Simulation summary

Crystal & Space group & System & Method & Remark & Result \\
\hline
clean β-Ga$_2$O$_3$(010) & - & ordered monolayer of the thiol C4H10S (R-SH → RS* + H*, R = butyl, H* on a surface anion) & r²SCAN+rVV10 on rev-vdW-DF2 geometries & not checked against measurements; the uncoated surface has a lower, rebuilt form; a small difference, which magnifies errors & ΔE$_{rxn}$ per additional molecule for a coverage change from 1.46 to 2.91 nm⁻² (exothermic if negative) -2.3 eV; ΔE$_{rxn}$ per additional molecule for a coverage change from 2.91 to 4.37 nm⁻² (exothermic if negative) -1.6 eV \\
gas-phase oxidative addition Pt(CH3)2(cod) + HBr → PtH(CH3)2(cod)Br & - & cod: 1,5-cyclooctadiene & transition-state theory with Eckart tunneling on ωB97M-V//ωB97X-D3(BJ) & this method missed its lab check on rates; may be far slower at low pressure & log10 k$_{HPL}$ at 100 °C (k in cm³/molecule/s) -24.4; log10 k$_{HPL}$ at 200 °C (k in cm³/molecule/s) -22.1; log10 k$_{HPL}$ at 300 °C (k in cm³/molecule/s) -20.6; log10 k$_{HPL}$ at 400 °C (k in cm³/molecule/s) -19.5 \\
GaN(10-10) passivated by one OH on each outermost Ga and one H on each outermost N, with 2.0 HCl per nm² adsorbed & - & removal of one surface atom as NH3(g), 0.99 nm² supercell & r²SCAN+rVV10 & not checked against measurements; an upper bound & lowest-energy removal cost among the sites examined, any ligands taken off the surface 0.44 eV \\
Si(100)-(2×1), with one OH and one H on each dimer, and every OH on the same side of the row & - & surface Si atom (bonded to H and 2 Si, and to O of the adsorbate; 1.4 Å below the adsorbate-free surface's top heavy atom) beside reacted SOCl2 (split into Cl2S (with no bond to the surface) and O (on Si)), coverage 0.85 per nm² & r²SCAN ΔSCF on r²SCAN+rVV10 geometries & its lab check passed, but had no case like this; the surface is metastable, as it has a lower form; other products may be lower & Si 2p3/2 BE (vs. E$_{vac}$ of the adsorbate-free surface, one-point calibration to experiment) 104.75 eV; binding energy offset of the silicon 2p3/2 photoemission peak from the substrate's own peak 1.18 eV; Si 2p3/2 initial-state shift vs. the substrate line 0.52 eV; ΔBE_final(Si 2p3/2) vs. substrate peak 0.66 eV \\
Mo2C & Pbcn & dissolved Ge, rich limits set by the pure elements or spontaneous vacancies, ignoring other compounds & optB86b-vdW on r²SCAN geometries & not checked against measurements & equilibrium E$_a$ for interstitial diffusion from the ground-state site, Mo-rich 2.94 eV; equilibrium E$_a$ for interstitial diffusion from the ground-state site, C-rich 3.22 eV \\
In-Zn-O in the amorphous phase (In:Zn at. ratio 5:1) & - & O atom (neighbours In at 2.08 Å (which has 5 O), In at 2.12 Å (5 O), In at 2.15 Å (6 O); 3.88 Å from the defect) at an O vacancy (charge 0; the missing O was bonded to 3 In; nearest metals In at 1.6 Å, In at 1.7 Å, In at 2.0 Å and In at 3.8 Å) & HSE06 ΔSCF on r²SCAN geometries & not checked against measurements; a learned potential made the glass & E$_B$(O 1s) − ⟨E$_B$(O 1s, defect-free film)⟩ -0.75 eV \\
hexagonal germanium dioxide & - & (F$_{O}$–F$_{O}$) defect complex, charge +1, spin 1/2, about C1 symmetry, nucleus: Ge with 3 O at 1.73 to 2.08 Å, part of the defect and with the most spin & r²SCAN on HSE06 geometries & this charge is never the stable one & nuclear quadrupole coupling constant C$_Q$ of ⁷³Ge -82.1 MHz; integrated spin magnetization in the atom's Voronoi volume 0.506 electrons \\
the aqueous cleavage of the Si-N bond of SiF3-NHSiH3 (a cluster model of silicon nitride) by HF & - & 4 further explicit waters, etchant at 1 mol/L, an alternative to the lowest path found, associative path & ωB97M-V/C-PCM//B3LYP-D4 & this method missed its lab check; ωB97M-V's Si-N barriers are far below those from measured etch rates & largest free energy barrier at 25 °C measured from the reactants or any preceding minimum 55.0 kJ/mol \\
initially bare Ru(0001), then modified (added Cl: 7.9 per nm²) & - & recoil ejection of RuCl from the surface, kick along the outward normal to the group fragment of 1 Ru and 1 Cl as a whole with ligands that it shared with its neighbours, which has 9 Ru-Ru, 2 Ru-Cl and 2 Cl-Ru bonds to the surface and whose Ru lies 2.09 Å below the highest atom, 0.76 nm² cell at 0 K & RPBE on r²SCAN geometries & the same calculation in r2SCAN missed its lab check on differences between elements' cohesive energies & frozen-atom removal energy (to take neutral fragment of 1 Ru and 1 Cl far away with every atom frozen) 6.79 eV \\
monoclinic hafnium oxide & P2$_1$/c, No. 14 & (W$_{Hf}$–Lu$_{Hf}$) defect complex, defect charge of +1 & r2SCAN & - & Hf Bader charge (one atom, 4.4 Å from the defect center) 2.66 e; Hf Bader charge (one atom, 4.5 Å from the defect center) 2.66 e \\
hydroxylated α-cristobalite SiO$_2$(101) (single silanols, 4.9 OH/nm²) & - & reaction O-InMe2* + glycol → O-InMe(OCH2CH2OH)* + CH4 (co-reactant's ligand exchange; following O-H* + InMe3 → O-InMe2* + CH4; the grafted In is bonded to one O and one OH of the surface), cell area 1.63 nm² & r²SCAN+rVV10 & - & ε$_{HOMO}$ of the product slab relative to the vacuum level after removal of any volatile product -6.47 eV; vacuum-referenced LUMO level of the slab after the step and desorption of any gaseous product -1.69 eV; difference in surface-normal dipole per cell, reacted surface without any gaseous product minus the step's starting surface (positive towards the vacuum) 0.29 e Å \\
bare ZnO(10-10) in the wurtzite structure & - & ordered monolayer of the amine C8H19N (R-NH2 → RNH2*, R = octyl) & optB88-vdW on rev-vdW-DF2 geometries & not checked against measurements; a small difference, which magnifies errors & ΔE$_{rxn}$ per additional molecule for a coverage change from 2.98 to 3.98 nm⁻² (exothermic if negative) -1.9 eV; ΔE$_{rxn}$ per additional molecule for a coverage change from 3.98 to 4.47 nm⁻² (exothermic if negative) -1.6 eV \\
diffusion of the interstitial Cu along the Σ9 (221)[1-10] symmetric tilt grain boundary in rock-salt TiN & - & - & PBEsol & not checked against measurements & migration energy along [1-10] 1.76 eV \\
magnesium oxide & - & Pb$_{Mg}$, uncharged & PBEsol (partly with r²SCAN force constants) + T-matrix & not checked against measurements & lowest phonon resonance frequency (sharp or broad resonance) in the scattering phase shifts 2.8 THz \\
manganese diffusion along the Σ11 (113)[1-10] symmetric tilt grain boundary in face-centered cubic iridium & - & - & r2SCAN & this method missed its lab check & activation energy for diffusion along [1-10] (including any defect formation energy) 2.66 eV; activation energy for diffusion along [33-2] (including any defect formation energy) 3.74 eV; minimum activation energy over directions, referenced to bulk diffusion -1.61 eV; lowest grain-boundary diffusion activation energy relative to bulk, including the segregation energy -1.72 eV \\
pristine InP (110) facet & - & surface In atom (bonded to 3 P, and to N of the adsorbate; 0.3 Å below the adsorbate-free surface's top heavy atom; one of 2 alike) beside the adsorbed product of the step N2H4 → NHNH2* + H* (N2H4 dissociates at a bond to H), at a coverage of 0.68/nm² & PBEsol ΔSCF on r²SCAN+rVV10 geometries & its lab check passed, but had no case like this; the product may have lower forms & binding energy offset of the indium 3d5/2 photoemission peak from the substrate's own peak -0.09 eV \\
Ca1 Cd2 Cu9 & P4/mbm, No. 127 & at the r2SCAN equilibrium geometry & r²SCAN + Boltzmann transport with a constant mean free path & this method missed its lab check & ordinary R$_H$ at 295 K (H ∥ a, low-field limit, negative if electron-like) -0.653 ×10⁻¹⁰ m³/C; ordinary weak-field Hall coefficient at 295 K with the field along the c axis (negative for electron-like carriers) -1.98 ×10⁻¹⁰ m³/C; ordinary R$_H$ at 295 K (low-field limit, directional average, negative if electron-like) -1.09 ×10⁻¹⁰ m³/C \\
rock salt GaN with P on 4.17% of the anion sites & - & stress-free, Ga48P2N46 cell & r²SCAN+rVV10 & - & ECN of Ga 4.5; mean bond length of gallium atoms 2.037 angstrom; ECN of N 4.5; mean bond length of nitrogen atoms 2.033 angstrom; ECN of P 5.1; mean bond length of phosphorus atoms 2.426 angstrom \\
(110) face of bare copper & - & ordered monolayer of the amine C4H11N (R-NH2 → RNH2*, R = butyl), Γ = 3.72 molecules nm⁻², 1/cell & BEEF-vdW on rev-vdW-DF2 geometries & not checked against measurements & WF of the uncoated surface 4.66 eV \\
β-Si3N4(0001) with 6.0 NH2 and 6.0 NH per nm² & - & band of the C-O stretch of CO bonded to Ru (the lower in wavenumber of 2 such; one mode per cell) at the reacting site after the step Ru(chd)(CO)3 → Ru(chd)(CO)2* + CO (chd = 1,3-cyclohexadiene), 1.5 nm² cell & PBEsol & such values missed their lab check in r2SCAN+rVV10; the product may have lower forms & harmonic frequency 1908 1/cm \\
rutile SnO2 & P42/mnm & Re on Sn's site, net spin 0 μB at charge +3 and 1 μB at charge +2 & HSE06 + one-dimensional multiphonon theory & other routes probably dominate; such values missed their lab check badly, and real capture can be far faster & electron-capture cross section of the +3 charge state at 300 K, direct multiphonon process 4.2e-20 cm²; electron-capture cross section of the +3 charge state at 150 K, direct multiphonon process 7.7e-21 cm²; electron-capture cross section of the +3 charge state at 450 K, direct multiphonon process 2.8e-19 cm²; nonradiative electron capture coefficient at 300 K, direct multiphonon emission, for a center initially in charge state +3 1e-12 cm³/s; thermal activation energy of σ$_n$ near 300 K, electron capture at q = +3 0.10 eV \\
amorphous In-Ga-Zn oxide (In:Ga:Zn = 10:1:1) & - & O atom (neighbours In at 2.07 Å (which has 5 O), In at 2.08 Å (5 O), In at 2.17 Å (6 O); 2.62 Å from the defect) at an O vacancy (charge 0; the missing O was bonded to 3 In and 1 Zn; nearest metals In at 2.1 Å, In at 2.1 Å, Zn at 2.6 Å, In at 2.9 Å and Zn at 3.7 Å), 1 eV broadening, energy scale calibrated to ZnO's measured peak & r²SCAN with half a core hole & not checked against measurements; a learned potential made the glass & σ$_{peak}$ (O K-edge absorption, 1st of 2 peaks) 1.18 Mb; maximum cross-section σ$_{max}$ of O K-edge absorption peak 2 of 2 1.00 Mb \\
molybdenum disilicide & I4/mmm, No. 139 & migration of the vanadium interstitial & r2SCAN & not checked against measurements; may not be converged with the cell's size & solution energy at the highest saddle point, relative to bulk V 6.72 eV \\
P on the Ru site at the coincidence interface between RuAl(110) and N-terminated TiN(111) & - & solute coverage 1 atom per 1.64 nm², 13:21 coincidence cell, 11.3° rotation, TiN strained 1.7% and -1.2% & r2SCAN & not checked against measurements; an idealized interface, with no sites tried inside the TiN & E$_{seg}$,min (from a substitutional site in bulk RuAl, negative if bound) -1.28 eV \\
the aqueous cleavage of the Si-Si bond of Si(OH)F-Si on an edge of a ten-atom cage cut from silicon and capped with H, as on a (100) face (a cluster model of silicon) by F⁻ with NH4⁺ & - & 3 further explicit waters, etchant at 1 mol/L, its parts already together, associative path & LC-ωPBE-D3(BJ)/SMD//B3LYP-D4 & this method missed its lab check; in ωB97M-V/SMD it lies below a neighboring minimum, so is no barrier from that side & ΔG$_{TS1}$ relative to the sum of the isolated reactants (Si–F bond making, T = 25 °C) 18.9 kJ/mol \\
4H-silicon carbide & P6$_3$mc, No. 186 & (N$_{C}$–N$_{C}$) defect complex, 4H polytype, charge 0, on the C site with 4 Si at 1.89 Å and the C site with 4 Si at 1.88 to 1.90 Å, atom: Si with 2 C at 1.84 Å, 1 N at 1.86 Å and 3 Si at 2.40 to 2.58 Å, 1.9 Å from the defect & PBEsol ΔSCF on r²SCAN geometries & such values missed their lab check; the frozen core may make Si's shifts 10 to 20% too large & Si 2p core-level shift relative to the same site in the perfect crystal -0.27 eV; Si 2p XPS chemical shift vs. the mean of all silicon sites in the defect-free crystal -0.29 eV \\
β-phase Ga$_2$O$_3$ (C2/m) at a doping level of 1.6×10²¹ cm⁻³ (As substituting for 4.17% of the Ga atoms) & - & ordered array of neutral impurities, 6 nearest-neighbor O, pure host's r2SCAN lattice, local symmetry C$_s$, spin-orbit coupling neglected & LAK on r²SCAN geometries & not checked against measurements; another form is close in energy, and other methods may prefer it & theoretical mean height above the valence band edge of the impurity band in the forbidden gap 1.83 eV; theoretical minimum energy E$_{min}$ of the impurity-derived gap states (vs. VBM) 1.54 eV; theoretical maximum energy of the in-gap impurity band (IB), referenced to E$_v$ 1.93 eV; occupancy of the in-gap impurity band 100 %; degree of localisation on As of the impurity band in the gap 29 %; percentage of the dopant-induced band in the gap residing on the atoms next to arsenic 57 % \\
In-Ga-O in the amorphous phase (In:Ga at. ratio 1:5) & - & In atom (bonded to 6 O; 3.57 Å from the defect) at interstitial H (charge -1; as H on metal; nearest metals Ga at 1.5 Å, Ga at 2.7 Å, Ga at 2.8 Å, Ga at 2.9 Å and Ga at 3.1 Å) & LAK on r²SCAN geometries & such values missed their lab check, which had only other elements; a learned potential made the glass; usually not the lowest form at this charge & ¹¹⁵In quadrupolar coupling constant C_Q 274 MHz \\
Ga:CdSe in the wurtzite (P6₃mc) phase at [Ga] = 1.1×10²¹ cm⁻³ (6.25% of the Cd sites) & - & ordered neutral dopants, r2SCAN+rVV10 lattice parameters of the pristine host, spin-orbit coupling neglected & HSE06 on r²SCAN geometries & not checked against measurements & theoretical intrinsic band gap of the host material 1.568 eV \\
amorphous Ga-Zn oxide (Ga:Zn = 1:2) & - & Zn atom (bonded to 4 O; 3.21 Å from the defect) at an O vacancy holding one H (charge -1; as H on metal; the missing O was bonded to 4 Zn; nearest metals Zn at 1.8 Å, Zn at 1.8 Å, Zn at 2.0 Å, Zn at 2.2 Å and Ga at 3.1 Å) & r2SCAN & not checked against measurements; a learned potential made the glass; it may ionize in a larger cell; metals trap two of the electrons, and in HSE06 such forms are almost never as stable as charge +1; without the cell's charged background, about 0.2 eV higher per unit of positive charge; with the core hole its sign may differ & initial-state contribution to the Zn 1s binding energy shift from the average over Zn atoms in the defect-free film 0.15 eV; Zn 1s binding energy shift without final-state effects, relative to the same atom in the absence of the defect -0.02 eV \\
MgZnO$_2$ (Pmc2₁) containing 6.6×10²⁰ cm⁻³ Zr dopants on Mg sites (Zr occupancy of 3.12% of the Mg sites) & - & ordered alloy supercell, periodic charge-neutral doping, pristine r2SCAN lattice constants & r2SCAN & not checked against measurements & change in the Fermi level's height above the CBM on including SOC (rigid bands of the undoped host filled with as many electrons) 0.000 eV \\
monoclinic (P21/c) Hf0.5Zr0.5O2 with Sc on 12.5% of the cation sites and Mo on 6.25% of the cation sites & - & stress-free, one quasi-random Hf13Zr13Sc4Mo2O64 cell & r²SCAN+rVV10 & not checked against measurements & shortest lattice parameter of the pseudocubic cell 5.087 angstrom; middle pseudocubic lattice parameter 5.191 angstrom; max(a$_{pc}$, b$_{pc}$, c$_{pc}$) 5.248 angstrom \\